When Si at the Σ19 (331)[1-10] symmetric tilt grain boundary in fcc Cu (substituting for Cu on the boundary plane, one solute atom per 1.11 nm²) is calculated with r2SCAN meta-GGA (remark: this method missed its lab check), the segregation energy from substitutional solution in bulk copper (negative when the solute is bound) is -0.05 eV.